We ran DFT (r2SCAN) on Y3Ni2Zn (P4/mmm, #123) and found that its density of states within about 0.4 eV of the Fermi energy is 0.639 states/eV per atom. When the point defect Mg_{Nb} in C15 NbCo2 (1/8 substitution) is calculated with TM, the density of states within about 0.4 eV of the Fermi energy is 1.411 states/eV per atom, the spin polarization near the Fermi level is -14.16 %, the total magnetization of the cell is 18.06 μB and the highest spin moment of any atom is 1.166 μB. When a neutral Bi-on-Au antisite in PdAuBi6 (R-3) (32-atom cell) is calculated with DFT (PBEsol), the density of states within about 0.4 eV of the Fermi energy is 0.514 states/eV per atom. We ran HSEsol on the neutral point defect In_{Pt} (next to 4 In and 8 Pt) in WPt6In (P4/mmm, #123) (32-atom host supercell) and found that its density of states within about 0.4 eV of the Fermi energy is 0.525 states/eV per atom. We ran DFT (PBEsol) on the point defect Pd_{Ir} in Hf2IrAl3 (P63/mmc, #194) (1/6 substitution) and found that its density of states within about 0.4 eV of the Fermi energy is 0.818 states/eV per atom. We ran r2SCAN+rVV10 on Ba2Pt5Si (I4mm, #107) and found that its density of states within about 0.4 eV of the Fermi energy is 0.334 states/eV per atom. We ran hybrid DFT (HSE06) on the point defect Ga_{Al} (site 2 of 2) in La12AgAl3 (P4/mmm, #123) (1/6 substitution) and found that its density of states within about 0.4 eV of the Fermi energy is 1.019 states/eV per atom. We ran DFT (r2SCAN) on the point defect Lu_{Y} (14-fold site) in La2Y2O (P4/mmm, #123) (1/12 substitution) and found that its density of states within about 0.4 eV of the Fermi energy is 0.924 states/eV per atom.